Calculations on the reaction C2H5S* → C2H4 + S* + H* at a full inhibitor layer of ethanethiol (bound by EtSH + OH* → C2H5S* + H2O; 3.3 per nm²) on a-HfO$_{2}$ slab with 6.7 surface OH per nm² (1.19 nm² surface unit cell) with r²SCAN+rVV10 (remark: one patch of a glass that a learned potential made; the reference surface relaxed to a lower form) yield a Bader charge of the reacting O atom at the transition state of -1.31 e, a Bader charge of the reacting S atom at the transition state of -1.02 e and a Bader charge of the reacting H atom at the transition state of 0.48 e.
With r²SCAN+rVV10, we obtain for the etch step *Al + *OH + HF(g) → *Al-F + H2O(g) (HF turning OH into H2O; once the site has reacted with 1 HF) on clean α-Al$_{2}$O$_{3}$(0001) (surface unit cell of 1.37 nm²) (remark: the saddle covers only a later part of the step) a Bader charge of the reacting O atom at the transition state of -1.49 e, a Bader charge of the reacting F atom at the transition state of -0.79 e and a Bader charge of the reacting H atom at the transition state of 0.69 e.
Calculations on the reaction O-H* + CCTBA → O-Co2(CO)6(C6H10·H)* (CCTBA = dicobalt hexacarbonyl tert-butylacetylene) on amorphous SiO2 with 4.1 OH per nm² (1.45 nm² cell) with r²SCAN+rVV10 (remark: one patch of a glass that a learned potential made; the reference surface relaxed to a lower form; the slab has a lower form) yield a Bader charge of the reacting O atom at the transition state of -1.54 e, a Bader charge of the reacting H atom at the transition state of 0.14 e, a Bader charge of the reacting C atom at the transition state of -0.27 e and a Bader charge of the reacting Co atom at the transition state of 0.77 e.
Calculations on the reaction OMe* + H* → MeOH (ligand's removal by adsorbed hydrogen; following MeOH → OMe* + H*) on clean W(110) (surface cell area 1.13 nm²) with r²SCAN+rVV10 yield a Bader charge of the reacting O atom at the transition state of -1.18 e and a Bader charge of the reacting H atom at the transition state of 0.26 e.
Calculations on the reaction [CH3O3S]* + Ru(tmm)(CO)3 → [CH3O3S]Ru(tmm)(CO)2* + CO (Ru(tmm)(CO)3 = tricarbonyl(trimethylenemethane)ruthenium) at a full inhibitor layer of methanesulfonic acid (bound by MeSO3H → CH3SO3* + ½ H2; 5.7 per nm²) on bare Ru(0001) (1.57 nm² cell) with r²SCAN+rVV10 (remark: an unconfirmed saddle) yield a Bader charge of the reacting O atom at the transition state of -1.40 e, a Bader charge of the reacting Ru atom at the transition state of 0.91 e and a Bader charge of the reacting C atom at the transition state of 1.10 e.
Calculations on the reaction [C2H5O]* + Ru(tmm)(CO)3 → [C2H5O]Ru(tmm)(CO)2* + CO (Ru(tmm)(CO)3 = tricarbonyl(trimethylenemethane)ruthenium) at a full inhibitor layer of ethanol (bound by EtOH + OH* → C2H5O* + H2O; 4.1 per nm²) on amorphous TiO2 with 4.1 OH per nm² (1.46 nm² cell) with r²SCAN+rVV10 (remark: an unconfirmed saddle; one patch of a glass that a learned potential made) yield a Bader charge of the reacting O atom at the transition state of -1.14 e, a Bader charge of the reacting Ru atom at the transition state of 0.90 e and a Bader charge of the reacting C atom at the transition state of 1.15 e.
With r²SCAN+rVV10, we obtain for the reaction O-H* + Ru(tmm)(CO)3 → O-Ru(CO)3(tmm·H)* (Ru(tmm)(CO)3 = tricarbonyl(trimethylenemethane)ruthenium) at a full inhibitor layer of bis(dimethylamino)dimethylsilane (bound by SiMe2(NMe2)2 + H* → SiC4H12N* + C2H7N; 2.3 per nm²), less one molecule per cell, on hydroxylated m-ZrO$_{2}$($\bar{1}$11), bridging OH coverage 4.5 nm⁻² (1.33 nm² surface unit cell) a Bader charge of the reacting O atom at the transition state of -1.19 e, a Bader charge of the reacting H atom at the transition state of 0.42 e, a Bader charge of the reacting Ru atom at the transition state of 1.08 e and a Bader charge of the reacting C atom at the transition state of -0.17 e.
With r²SCAN+rVV10, we obtain for the reaction O-[C3H9Si]* + MoCl5 → O-MoCl4* + [C3H9Si]Cl at a full inhibitor layer of (dimethylamino)trimethylsilane (bound by SiMe3(NMe2) + H* → SiC3H9* + C2H7N; 2.8 per nm²) on OH-covered Cu$_{2}$O(100) (5.6 bridging OH per nm²), a model for native Cu oxide (1.43 nm² surface unit cell) (remark: an unconfirmed saddle) a Bader charge of the reacting O atom at the transition state of -1.23 e, a Bader charge of the reacting Si atom at the transition state of 2.91 e, a Bader charge of the reacting Mo atom at the transition state of 1.91 e and a Bader charge of the reacting Cl atom at the transition state of -0.65 e.